V2Si4O11 [#2], temperature: 300
functional: Boltzmann equation in PET-OMat, on a structure that the potential relaxed and DFT didn't
remark: without scattering by spins
κL along b at 300 K (BTE, MLIP): 1.82 W/m-K
lattice contribution to the c-axis thermal conductivity at 300 K from Boltzmann transport theory with a machine learning potential (MLP): 1.69 W/m-K

Ca2CoTeO6 [P21/c], temperature: 300
functional: Boltzmann equation in PET-OMat, on a structure that the potential relaxed and DFT didn't
remark: without scattering by spins
κL along b at 300 K (BTE, MLIP): 3.43 W/m-K
lattice contribution to the c-axis thermal conductivity at 300 K from Boltzmann transport theory with a machine learning potential (MLP): 3.90 W/m-K

Pt2Y6C [#12], temperature: 300
functional: Boltzmann equation in PET-OMat, on a structure that the potential relaxed and DFT didn't
remark: without scattering by electrons or spins; metallic, and in good metals electrons carry most of the heat; the lattice part leaves out scattering by electrons, so may be too high
κL along b at 300 K (BTE, MLIP): 1.80 W/m-K
lattice contribution to the c-axis thermal conductivity at 300 K from Boltzmann transport theory with a machine learning potential (MLP): 1.24 W/m-K

ZrTe4 [#124], temperature: 300
functional: Boltzmann equation in PET-MAD, on a structure that the potential relaxed and DFT didn't
remark: without scattering by electrons; metallic, and in good metals electrons carry most of the heat; the lattice part leaves out scattering by electrons, so may be too high
κL along b at 300 K (BTE, MLIP): 3.46 W/m-K
lattice contribution to the c-axis thermal conductivity at 300 K from Boltzmann transport theory with a machine learning potential (MLP): 5.78 W/m-K

GaFeMnO4 [#74], temperature: 300
functional: Boltzmann equation in PET-OMat, on a structure that the potential relaxed and DFT didn't
remark: without scattering by spins
κL along b at 300 K (BTE, MLIP): 12.25 W/m-K
lattice contribution to the c-axis thermal conductivity at 300 K from Boltzmann transport theory with a machine learning potential (MLP): 12.54 W/m-K

CuCo2(PO4)2 [P-1], temperature: 300
functional: Boltzmann equation in PET-OMat, on a structure that the potential relaxed and DFT didn't
remark: without scattering by spins
κL along b at 300 K (BTE, MLIP): 7.03 W/m-K
lattice contribution to the c-axis thermal conductivity at 300 K from Boltzmann transport theory with a machine learning potential (MLP): 4.91 W/m-K

BaSr2Y2Cu2PtO10 [Cm], temperature: 300
functional: Boltzmann equation in PET-OMat, on a structure that the potential relaxed and DFT didn't
remark: without scattering by spins
κL along b at 300 K (BTE, MLIP): 1.46 W/m-K
lattice contribution to the c-axis thermal conductivity at 300 K from Boltzmann transport theory with a machine learning potential (MLP): 1.61 W/m-K

ε-iron monosilicide, temperature: 300
functional: Boltzmann equation in PET-OMat, on a structure that the potential relaxed and DFT didn't
remark: without scattering by electrons or spins
κL along b at 300 K (BTE, MLIP): 17.34 W/m-K
lattice contribution to the c-axis thermal conductivity at 300 K from Boltzmann transport theory with a machine learning potential (MLP): 17.34 W/m-K
observed: thermal conductivity 10.1 W/(m K) (293 K)

Sr2NiWO6 [I4/m], temperature: 300
functional: Boltzmann equation in PET-OMat, on a structure that the potential relaxed and DFT didn't
remark: without scattering by spins
κL along b at 300 K (BTE, MLIP): 1.70 W/m-K
lattice contribution to the c-axis thermal conductivity at 300 K from Boltzmann transport theory with a machine learning potential (MLP): 2.43 W/m-K

Pt3CoO6 [#65], temperature: 300
functional: Boltzmann equation in PET-OMat, on a structure that the potential relaxed and DFT didn't
remark: without scattering by spins
κL along b at 300 K (BTE, MLIP): 23.51 W/m-K
lattice contribution to the c-axis thermal conductivity at 300 K from Boltzmann transport theory with a machine learning potential (MLP): 44.08 W/m-K

GdBiTe3 [R3m], temperature: 300
functional: Boltzmann equation in PET-OMat, on a structure that the potential relaxed and DFT didn't
remark: without scattering by spins
κL along b at 300 K (BTE, MLIP): 2.26 W/m-K
lattice contribution to the c-axis thermal conductivity at 300 K from Boltzmann transport theory with a machine learning potential (MLP): 0.48 W/m-K

NaGd2Te3 [C2/m], temperature: 300
functional: Boltzmann equation in PET-OMat, on a structure that the potential relaxed and DFT didn't
remark: without scattering by electrons or spins; metallic, and in good metals electrons carry most of the heat; the lattice part leaves out scattering by electrons, so may be too high
κL along b at 300 K (BTE, MLIP): 3.03 W/m-K
lattice contribution to the c-axis thermal conductivity at 300 K from Boltzmann transport theory with a machine learning potential (MLP): 3.60 W/m-K

Ni2Mn3O8 [C2/m], temperature: 300
functional: Boltzmann equation in PET-OMat, on a structure that the potential relaxed and DFT didn't
remark: without scattering by spins
κL along b at 300 K (BTE, MLIP): 25.99 W/m-K
lattice contribution to the c-axis thermal conductivity at 300 K from Boltzmann transport theory with a machine learning potential (MLP): 24.49 W/m-K

vanadium oxydifluoride (VOF2) [#9], temperature: 300
functional: Boltzmann equation in PET-OMat, on a structure that the potential relaxed and DFT didn't
remark: without scattering by spins
κL along b at 300 K (BTE, MLIP): 7.51 W/m-K
lattice contribution to the c-axis thermal conductivity at 300 K from Boltzmann transport theory with a machine learning potential (MLP): 8.43 W/m-K

MoY3O6 [#148], temperature: 300
functional: Boltzmann equation in PET-OMat, on a structure that the potential relaxed and DFT didn't
remark: without scattering by spins
κL along b at 300 K (BTE, MLIP): 13.41 W/m-K
lattice contribution to the c-axis thermal conductivity at 300 K from Boltzmann transport theory with a machine learning potential (MLP): 11.92 W/m-K

HgIn2GeAs4 [I-42m], temperature: 300, grain: 20
functional: Boltzmann equation in PET-MAD, on a structure that the potential relaxed and DFT didn't
remark: without scattering by electrons; metallic, and in good metals electrons carry most of the heat; the lattice part leaves out scattering by electrons, so may be too high
κL along b at 300 K (BTE, MLIP): 5.69 W/m-K
lattice contribution to the c-axis thermal conductivity at 300 K from Boltzmann transport theory with a machine learning potential (MLP): 5.28 W/m-K
mean LTC in 20 nm grains at 300 K from Boltzmann transport calculations using a machine-learned force field: 1.42 W/m-K